crystal  space group  case  method  result
Bi4Ge5BO17F  P1  -  PBEsol  K$_0$ 53 GPa
Sc$_6$S$_7$  No. 147  -  r2SCAN+rVV10  energy relative to competing phases 77 meV atom⁻¹; density of states at the Fermi level 0.40 per eV per atom
CuSi$_{17}$As$_3$  No. 6  -  r²SCAN  dominant facet family's share of the equilibrium crystal shape (ECS) area 67 %
BiAlSn$_6$O$_{16}$  No. 12  -  r²SCAN  net spin moment 0.00 μB per atom
Mg$_2$Ti$_3$Pd$_{23}$  No. 166  -  r²SCAN  modulus of rigidity 65 GPa; tensile modulus 173 GPa
LuY$_9$Co$_8$Al$_6$  No. 6  (001) face  r²SCAN  surface energy 1.15 J/m2
RbCdBO$_3$  No. 198  -  HSE06  calculated direct band gap 3.55 eV
TiMo$_3$C$_4$  No. 160  -  r²SCAN  K$_0$ 335 GPa